HSE06 ΔSCF on r²SCAN+rVV10 geometries predicts that a surface O atom (bonded to Si, and to W of the adsorbate; 0.4 Å below the adsorbate-free surface's top heavy atom) beside the adsorbed product of the step O-H* + WCl5 → O-WCl4* + HCl on α-cristobalite SiO2(101) slab with single (Q3) silanols at a coverage of 4.9 nm⁻² (coverage 0.61 per nm²) (remark: its lab check passed, but had no case like this; the product may have lower forms) has an O 1s core ionization energy (relative to the vacuum level of the surface with no adsorbate, calibrated using one experimental peak) of 538.73 eV and a ΔBE(O 1s) vs. the substrate peak of 0.78 eV.

DFT-r2SCAN gives a beryllium–hydrogen defect pair (Be_Si–H_i) in 4H-SiC in P6_3mc (4H polytype, charge -1, nearly C3v symmetry, atom: the defect's H, with 1 C and 1 Be as neighbours) a ∠C–H–Be of 176 °.

PBEsol ΔSCF on r²SCAN+rVV10 geometries gives a Si atom (in C4H13N2Si; bonded to H and 2 N, and to N of the surface) of reacted SiH(NMe2)3 (split into C4H13N2Si (on Al and N) and C2H6N (on Al)) on clean AlN(10-10) (coverage 1.08 per nm²) (remark: not checked against measurements; other products may be lower) a core-level Si 2p3/2 binding-energy shift (relative to Si bonded to H and 3 N in gaseous SiH(NMe2)3) of 0.18 eV.

B2GP-PLYP-D3(BJ)//ωB97X-D3(BJ) predicts that the electron-attachment-induced fragmentation of vapor-phase NbF2Cl2 into NbFCl2⁻ and neutral F (remark: not checked against measurements) has a reaction threshold energy from thermochemistry at 0 K of 3.91 eV.

DFT-PBEsol gives the band of the O-H stretch of hydrogen-bonded OH bonded to two Hf (the lower in wavenumber of 2 such; one mode per cell) at the reacting site after the step O-H* + HfI4 → O-HfI3* + HI on hydroxylated monoclinic HfO2(-111), with 2.3 terminal OH and 2.3 bridging OH per nm² (1.3 nm² cell) (remark: such values missed their lab check in r2SCAN+rVV10; the product may have lower forms) a harmonic vibrational frequency of 2523 1/cm.

harmonic transition-state theory on rev-vdW-DF2 predicts that *N2H4 + *Cl → *NH2NH + *HCl on Cu(111) (remark: this method missed its lab check on barriers; a lower minimum lies just before the saddle) has a log10 of the forward rate coefficient in s⁻¹ per surface site at 200 °C, for unit coverages of the reactants of 1.1, a log10 of the forward rate coefficient in s⁻¹ per surface site at 300 °C, for unit coverages of the reactants of 2.9 and a log10 of the forward rate coefficient in s⁻¹ per surface site at 400 °C, for unit coverages of the reactants of 4.2.

r²SCAN+rVV10 predicts that tetragonal (P42/nmc) ZrO2 with Lu on 12.5% of the cation sites and Ta on 12.5% of the cation sites (stress-free, one quasi-random Zr24Lu4Ta4O64 cell) (remark: not checked against measurements) has a shortest cell edge in the pseudocubic setting of 5.091 angstrom, an intermediate pseudocubic lattice constant of 5.108 angstrom and a longest pseudocubic axis of 5.187 angstrom.

rev-vdW-DF2 predicts that a parallel bilayer of HfS2 on GaS sliding from AbbA BcA to AbbA CaB stacking (sites lettered from the bottom, anions in capitals, strained to a common lattice) (remark: not checked against measurements) has a unit-cell parameter of 3.608 angstrom, an electrostatic potential step change (top − bottom, in vacuum) of 67.3 mV and a half the magnitude of the change in 2D out-of-plane polarization on switching of 0.298 pC/m.

DFT-r2SCAN gives SiGe (F-43m) with Ga replacing 0.926% of the Ge atoms (2.2×10²⁰ cm⁻³) (ordered alloy, periodic array of neutral dopants, at the undoped r2SCAN lattice) (remark: the same calculation in HSE06 missed its lab check) a spin-orbit correction to the optical mass of the rigid-band host at equal hole concentration of 18 %.

r²SCAN+rVV10 gives polar orthorhombic (Pca21) ZrO2 with Ti on 6.25% of the cation sites ((111) film at 0% biaxial strain, one quasi-random Zr30Ti2O64 cell) an average AIM (Bader) charge of Ti of 2.35 e, an average AIM (Bader) charge of Zr of 2.69 e and an average AIM (Bader) charge of O of -1.33 e.

rev-vdW-DF2 predicts that Ti(N(CH3)2)CpN adsorbed on N/Ti-terminated TiN(100) (remark: this method missed its lab check) has a formation energy referenced to solid Ti and gas-phase CH4, NH3 and H2 of 4.26 eV.

DD-r²SCAN gives an indium vacancy (VIn) in bixbyite In2O3 in Ia-3 (on the In site with 6 O neighbours at a mean 2.18 Å, net spin 1 μB at charge -2 and 0 μB at charge -3, in a metastable form at charge -2) (remark: one charge is never the lowest (negative U)) a configuration-coordinate difference ΔQ between the q = -2 and q = -3 equilibrium geometries of 3.00 amu^½ Å and a ΔR_max between charge states -2 and -3 of 0.17 angstrom.